Crystal & Functional & Remark & Result \\
\hline
adjacent Co_W–O_Se complex in free-standing monolayer 2H-WSe$_2$ & r2SCAN+rVV10 & a lower bound, as the guest's own compounds aren't counted; not checked against measurements & formation energy when neutral (W-rich, with Co from hcp Co and O from O2 gas) 0.33 eV; formation energy when neutral (Se-rich, with Co from hcp Co and O from O2 gas) -0.48 eV \\
single Ni atom adsorbed on a free-standing 2H-MoS$_2$ monolayer at +2% biaxial strain & hybrid DFT (HSE06) & a hybrid suits the metal reservoir poorly; not checked against measurements & formation energy when neutral (from fcc Ni) 1.41 eV \\
vacancy of In beside an adatom of H in free-standing monolayer InSe & rev-vdW-DF2 & not checked against measurements & formation energy when neutral (from H2 gas and solid In) 1.80 eV \\
Cl on N's site beside Cl on N's site in free-standing monolayer h-BN & hybrid DFT (HSE06) & a lower bound, as the guest's own compounds aren't counted; not checked against measurements & formation energy when neutral (B-rich, with Cl from Cl2 gas) 2.60 eV; formation energy when neutral (N-rich, with Cl from Cl2 gas) 7.94 eV \\
Nb on Se's site in free-standing monolayer 2H-MoSe2 & rev-vdW-DF2 & not checked against measurements & formation energy when neutral (from bcc Nb and solid Se) 4.05 eV \\
W_Te in free-standing monolayer 2H-MoTe$_2$ & hybrid DFT (HSE06) & not checked against measurements & formation energy when neutral (from bcc W and solid Te) 4.80 eV \\
Nb on W's site beside Cl on S's site in free-standing monolayer 2H-WS2 & r2SCAN+rVV10 & not checked against measurements & formation energy when neutral (from bcc Nb, Cl2 gas, bcc W and α-S) -1.18 eV \\
adsorbed Hf atom (Hf_ad) on free-standing monolayer 1T-HfS$_2$ & hybrid DFT (HSE06) & depends on the cell's size; not checked against measurements & formation energy when neutral (from hcp Hf) 1.71 eV; formation energy when neutral (Hf-rich) 1.71 eV; formation energy when neutral (S-rich) 7.02 eV \\
CH on Se's site in free-standing monolayer 1T-ZrSe2 & rev-vdW-DF2 & depends on the cell's size; a lower bound, as the guest's own compounds aren't counted; not checked against measurements & formation energy when neutral (Zr-rich, with C from graphite and H from H2 gas) 0.69 eV; formation energy when neutral (Se-rich, with C from graphite and H from H2 gas) 2.64 eV \\
Os_Pt defect in a free-standing 1T-PtS$_2$ monolayer & r2SCAN+rVV10 & not checked against measurements & formation energy when neutral (from hcp Os and fcc Pt) 1.46 eV \\